## Au12In3Sn (space group P4/mmm)
hybrid DFT (HSE06) results
density of states within about 0.4 eV of the Fermi energy: 0.275 states/eV per atom

## HfTa2SiC4 (space group P3m1)
HISS results
atomic volume: 13.4 Å^3/atom

## Sr<sub>3</sub>SnSe (space group Pm-3m, #221)
hybrid DFT (HSE06) results
calculated bandgap: 0.34 eV

## C6H4BrNO2 (space group P1), at 2 GPa
PBEsol+D3(BJ) results
remark: doubtful
hole effective mass m<sub>h</sub>* harmonically averaged over directions: 2.737 m0